crystal	case	theory	remark	BDE(0 K) [eV]
gas-phase dissociation Rh(hfac)(CO) → Rh(CO) + hfac	hfac: hexafluoroacetylacetonato	PBE0-D3(BJ)//ωB97X-D3(BJ)	not checked against measurements	3.67
F atom loss from gaseous SiHFCl to form SiHCl	-	r2SCAN-D4//ωB97X-D3(BJ)	not checked against measurements	5.39
gas-phase dissociation WOF4(OMe2) → WF4(OMe2) + O	-	r2SCAN-D4//ωB97X-D3(BJ)	not checked against measurements	7.85
gas-phase dissociation Hf(MeCp)2Me(OMe) → Hf(MeCp)2Me + OCH3	-	B2GP-PLYP-D3(BJ)//ωB97X-D3(BJ)	not checked against measurements	4.74
the gas-phase dissociation NMe2Pr → CH2NMe2 + C2H5	parent molecule: N,N-dimethylpropylamine	B2GP-PLYP-D3(BJ)//ωB97X-D3(BJ)	not checked against measurements	3.24
Br atom loss from gaseous ScOBr to form ScO	-	CCSD(T)//ωB97X-D3(BJ)	not checked against measurements; some of this molecule's thresholds have a large triples correction	4.14
gas-phase HF homolysis to F and H	-	ωB97M-V//ωB97X-D3(BJ)	not checked against measurements	5.75
gas-phase dissociation SnH2Me2 → SnH2Me + CH3	-	B2GP-PLYP-D3(BJ)//ωB97X-D3(BJ)	not checked against measurements	2.90
Br atom loss from gaseous CH2ClBr to form CH2Cl	-	ωB97M-V//ωB97X-D3(BJ)	not checked against measurements	2.65
gas-phase dissociation SiBr(NMe2)3 → SiBr(NMe2)2 + NMe2	-	B2GP-PLYP-D3(BJ)//ωB97X-D3(BJ)	not checked against measurements	4.15
H atom loss from gaseous InHBr to form InBr	-	PBE0-D3(BJ)//ωB97X-D3(BJ)	not checked against measurements	0.81
I atom loss from gaseous NbI3 to form NbI2	-	r2SCAN-D4//ωB97X-D3(BJ)	not checked against measurements	3.02
gas-phase dissociation SiH(OEt) → Si(OEt) + H	-	PBE0-D3(BJ)//ωB97X-D3(BJ)	not checked against measurements	3.01
gas-phase dissociation ZrCl2(OiPr) → ZrCl2 + OiPr	-	B2GP-PLYP-D3(BJ)//ωB97X-D3(BJ)	not checked against measurements	5.48
gas-phase dissociation ZnEt(NHMe) → ZnEt + NHMe	-	PBE0-D3(BJ)//ωB97X-D3(BJ)	not checked against measurements	3.02
H atom loss from gaseous CuHCl to form CuCl	-	CCSD(T)//ωB97X-D3(BJ)	not checked against measurements	1.38
gas-phase dissociation TaF5(py) → TaF4(py) + F	py: pyridine	PBE0-D3(BJ)//ωB97X-D3(BJ)	not checked against measurements	6.15
the gas-phase dissociation ZrCl(NH2)3 → Zr(NH2)3 + Cl	-	r2SCAN-D4//ωB97X-D3(BJ)	not checked against measurements	5.21
cleavage of the SiH–SH bond in gas-phase SiH(SH)	-	r2SCAN-D4//ωB97X-D3(BJ)	not checked against measurements	3.80
the gas-phase dissociation Si(OMe)3(OEt) → Si(OMe)2(OEt) + OCH3	-	B2GP-PLYP-D3(BJ)//ωB97X-D3(BJ)	not checked against measurements	5.32
the gas-phase dissociation PH2(SH) → PH2 + SH	-	CCSD(T)//ωB97X-D3(BJ)	not checked against measurements	2.74
the gas-phase dissociation MoOBr2 → MoBr2 + O	-	r2SCAN-D4//ωB97X-D3(BJ)	not checked against measurements	6.75
separation of gas-phase Al(PH3) into neutral Al and PH3 fragments	-	r2SCAN-D4//ωB97X-D3(BJ)	not checked against measurements	0.46
gas-phase dissociation SnMe(NMe2) → Sn(NMe2) + CH3	-	ωB97M-V//ωB97X-D3(BJ)	not checked against measurements	2.47
gas-phase dissociation ZrCp2Cl2 → ZrCp2Cl + Cl	-	ωB97M-V//ωB97X-D3(BJ)	not checked against measurements	4.37
the gas-phase dissociation TiHF2 → TiHF + F	-	B2GP-PLYP-D3(BJ)//ωB97X-D3(BJ)	not checked against measurements	6.38
the gas-phase dissociation LaMe2 → LaMe + CH3	-	B2GP-PLYP-D3(BJ)//ωB97X-D3(BJ)	not checked against measurements	2.50
Cl atom loss from gaseous CCl2I2 to form CClI2	-	B2GP-PLYP-D3(BJ)//ωB97X-D3(BJ)	not checked against measurements	2.78
Cl atom loss from gaseous IrF3Cl to form IrF3	-	r2SCAN-D4//ωB97X-D3(BJ)	not checked against measurements	3.35
gas-phase dissociation Si(vinyl)4 → Si(vinyl)3 + C2H3	-	r2SCAN-D4//ωB97X-D3(BJ)	not checked against measurements	3.62
gas-phase dissociation Te(SMe)2 → Te(SMe) + SMe	-	B2GP-PLYP-D3(BJ)//ωB97X-D3(BJ)	not checked against measurements	2.11
gas-phase dissociation i-C3F7CN → (CF3)2CCN + F	parent molecule: heptafluoroisobutyronitrile	PBE0-D3(BJ)//ωB97X-D3(BJ)	not checked against measurements	3.92